CuIn5S8 thiospinel | r²SCAN | average Bader volume of Cu: 15.4 Å³ | average Bader volume of In: 15.9 Å³ | average Bader volume of S: 26.8 Å³
YAm4O9 in Imm2 | r²SCAN | average Bader volume of Y: 13.3 Å³ | average Bader volume of Am: 16.1 Å³ | average Bader volume of O: 13.3 Å³
C14H8CuN6O2 in P-1 | r²SCAN+rVV10 | average Bader volume of Cu: 10.8 Å³ | average Bader volume of C: 9.6 Å³ | average Bader volume of O: 14.8 Å³ | average Bader volume of N: 14.8 Å³ | average Bader volume of H: 5.9 Å³
NaFe3O5 in Pnnm | r²SCAN+U | average Bader volume of Na: 7.9 Å³ | average Bader volume of Fe: 8.1 Å³ | average Bader volume of O: 13.0 Å³
SrLa2Cu2 in P4/mbm | r²SCAN | average Bader volume of Sr: 26.1 Å³ | average Bader volume of La: 29.5 Å³ | average Bader volume of Cu: 29.0 Å³
WMnCo in Imma | r²SCAN | average Bader volume of W: 15.6 Å³ | average Bader volume of Mn: 10.3 Å³ | average Bader volume of Co: 11.4 Å³
antiperovskite Fe3SnC in Pm-3m | r²SCAN | average Bader volume of Fe: 10.9 Å³ | average Bader volume of Sn: 18.5 Å³ | average Bader volume of C: 9.4 Å³
HfGa2Al6 in C2/m | r²SCAN | average Bader volume of Hf: 16.4 Å³ | average Bader volume of Ga: 20.1 Å³ | average Bader volume of Al: 15.6 Å³
delafossite PrCuO2 | r²SCAN | average Bader volume of Pr: 18.2 Å³ | average Bader volume of Cu: 21.8 Å³ | average Bader volume of O: 15.4 Å³
K2LaPuO6 in Fm-3m | r²SCAN+U | average Bader volume of K: 19.5 Å³ | average Bader volume of La: 18.5 Å³ | average Bader volume of Pu: 12.9 Å³ | average Bader volume of O: 16.1 Å³
NbMnGa in Imma | r²SCAN | average Bader volume of Nb: 16.7 Å³ | average Bader volume of Mn: 13.4 Å³ | average Bader volume of Ga: 15.3 Å³
Sc3Fe2Ga6 in Pnma | r²SCAN | average Bader volume of Sc: 11.6 Å³ | average Bader volume of Fe: 14.4 Å³ | average Bader volume of Ga: 19.0 Å³
Rb2Ta3S6 in Cmc21 | r²SCAN | average Bader volume of Rb: 26.9 Å³ | average Bader volume of Ta: 13.4 Å³ | average Bader volume of S: 24.9 Å³
Y3Pd3Ga8 in C2/m | r²SCAN | average Bader volume of Y: 15.5 Å³ | average Bader volume of Pd: 21.6 Å³ | average Bader volume of Ga: 17.7 Å³
SrAg2SiSe2S2 in C2 | r²SCAN | average Bader volume of Ag: 21.2 Å³ | average Bader volume of Sr: 20.1 Å³ | average Bader volume of Si: 6.8 Å³ | average Bader volume of Se: 31.1 Å³ | average Bader volume of S: 28.5 Å³
Pd7O8 in Pm-3 | r²SCAN | average Bader volume of Pd: 14.0 Å³ | average Bader volume of O: 10.4 Å³